Computed values

When the α-quartz SiO₂(0001) surface bearing 9.7 F/nm², after uptake of 1.4 HF/nm² (1.44 nm² cell) is calculated with r2SCAN+rVV10 (remark: a rebuilt layer, which a real surface needn't reach; from a provisional projection), the mean F-Si ICOHP (added F bonded to 1 Si) is -9.19 eV and the mean F-Si bond order ICOBI (added F bonded to 1 Si) is 0.68.
We ran r2SCAN+rVV10 on amorphous Si2N2O with 1.7 NH2, 3.4 OH and 3.4 NH per nm², after adsorbing 0.8 HF per nm² (1.18 nm² cell) (remark: a rebuilt layer, which a real surface needn't reach; from a provisional projection; one patch of a glass that a learned potential made; the starting surface has a lower form) and found that its mean F-Si ICOHP (added F bonded to 1 Si) is -8.73 eV and its mean F-Si bond order ICOBI (added F bonded to 1 Si) is 0.64.